| compound | symmetry | theory | result | observed |
|---|---|---|---|---|
| C14H20BN | P21/m | r²SCAN+rVV10 | unsigned quadrupole coupling constant (QCC) of N 2.31 MHz; highest pure quadrupole resonance frequency of nitrogen 1.75 MHz | - |
| CsKCuSb | Cmcm | r²SCAN+rVV10 | unsigned quadrupole coupling constant (QCC) of K 0.749 MHz; highest pure quadrupole resonance frequency of potassium 0.403 MHz; Vzz at the Cu nucleus -9.01 ×10²¹ V/m²; EFG asymmetry parameter η at the Cu site 0.08; unsigned quadrupole coupling constant (QCC) of Cu 47.9 MHz; highest pure quadrupole resonance frequency of copper 24.0 MHz | - |
| gallium chromium oxide (Ga₄Cr₂O₉) | P-3c1 | r²SCAN+U | CBM effective mass 6.40 m_e | - |
| Ca₂Ir₂Pt intermetallic | Immm | DFT-r2SCAN | average QTAIM charge of Ca 1.40 e; average QTAIM charge of Ir -0.93 e; average QTAIM charge of Pt -0.94 e | - |
| barium orthogermanate (Ba₂GeO₄) | Pna2₁ | DFT-r2SCAN | bulk elastic modulus 66 GPa | - |
| C₁₆H₁₅NO₈ | P-1 | DFT-HSE06 | calculated band gap Eg 3.1 eV | - |
| C8H20Cu4N2O18P4 | P-1 | r²SCAN+rVV10 | modulus of rigidity (G) 17.8 GPa; Young's modulus 46.1 GPa; Poisson ratio (ν) 0.30; mass per unit volume 2.56 g cm⁻³; modulus of hydrostatic compression 26.3 GPa; AU 3.8 | - |
| CdAl₂GeO₆ | C2/c | r²SCAN+SOC | spin-splitting energy ΔE (VB) 0.00 meV; linear spin-splitting coefficient for holes 0.00 eV Å; spin splitting of the conduction band 0.00 meV; k-linear conduction-band spin-splitting coefficient 0.00 eV Å | - |
| HfVPd14 | P4/mmm | DFT-r2SCAN | average volume per atom 15 Å^3/atom | - |
| rock salt titanium nitride | - | DFT-r2SCAN | Drude plasma frequency 7.86 eV; RMS Fermi velocity 7.40 ×10⁵ m/s; ρλ 5.99 ×10⁻¹⁶ Ω m² | plasma energy = 7 eV |
| Ti₅VGa₂ intermetallic | P-4m2 | DFT-r2SCAN | net magnetization 0.0 μ_B/atom | - |
| Pd5AgTe | P4/mmm | DFT-r2SCAN | bare intraband plasma frequency ħω_p 5.01 eV; lowest principal unscreened plasma frequency 4.53 eV; −Re(ε)/Im(ε) at a wavelength of 633 nm 0.34; total solar absorptance of an opaque surface 35 %; T_vis of a 10 nm film 24 %; mean imaginary part of the interband dielectric function from 800 to 2500 nm 39 | - |
| Hf₃CoRh₂ intermetallic | P4/mmm | DFT-r2SCAN | average volume per atom 17 Å^3/atom | - |
| K₄(CO₃)₂·3H₂O | C2/c | r²SCAN+rVV10 | electron effective mass at 12° from the c axis 0.58 m_e; me* (12° from a*) 0.65 m_e; effective mass of electrons along the crystallographic b axis 0.80 m_e | - |
| zirconium aluminum silicide (Zr₄Al₁₁Si) | Pmmm | DFT-r2SCAN | bulk elastic modulus 112 GPa | - |
| PrPt intermetallic | Pnma | DFT-r2SCAN | Pr 5d contribution to N(EF) in states per eV per Pr atom 0.70; Pt 5d contribution to N(EF) in states per eV per Pt atom 0.11 | - |
| francium beryllium fluoride (Fr₃Be₂F₈) | R-3m | DFT-r2SCAN | DOS(EF) (with SOC) 0.66 per eV per atom | - |
| La₅Ni₂Au intermetallic | I4/mcm | DFT-r2SCAN | modulus of hydrostatic compression 49.3 GPa | - |
| Ti₂RuIr intermetallic | P4/mmm | DFT-r2SCAN | interband part of Im ε(ω) at a photon energy of 0.5 eV 49; interband part of Im ε(ω) at a photon energy of 0.75 eV 28; interband part of Im ε(ω) at a photon energy of 1 eV 19; interband part of Im ε(ω) at a photon energy of 1.25 eV 17; interband part of Im ε(ω) at a photon energy of 1.5 eV 17; interband part of Im ε(ω) at a photon energy of 2 eV 25 | - |
| SrC8 | Fddd | DFT-r2SCAN | interband part of Im ε(ω) at a photon energy of 0.5 eV 27; interband part of Im ε(ω) at a photon energy of 0.75 eV 11; interband part of Im ε(ω) at a photon energy of 1 eV 7.4; interband part of Im ε(ω) at a photon energy of 1.25 eV 4.7; interband part of Im ε(ω) at a photon energy of 1.5 eV 4.5; interband part of Im ε(ω) at a photon energy of 2 eV 2.5 | - |
| Rb3ScCl6 | Fm-3m | r²SCAN+rVV10 | first-order pressure coefficient of the electronic gap 54.4 meV/GPa; calculated volumetric deformation potential of the energy gap -1.14 eV; calculated direct-gap volume deformation potential aV -1.16 eV; modulus of hydrostatic compression 21.0 GPa | - |
| yttrium manganese iridium silicide (Y₂MnIr₃Si₄) | P-4m2 | DFT-r2SCAN | calculated band gap Eg 0.0 eV | - |
| hafnium tin antimonide (Hf₆SnSb₂) | P-62m | DFT-r2SCAN | average QTAIM charge of Hf 0.95 e; average QTAIM charge of Sn -1.94 e; average QTAIM charge of Sb -1.87 e | - |
| Nb3VRu4 | P4/mmm | DFT-r2SCAN | average Bader volume per Nb atom 13.5 Å3; average Bader volume per V atom 9.1 Å3; average Bader volume per Ru atom 18.0 Å3 | - |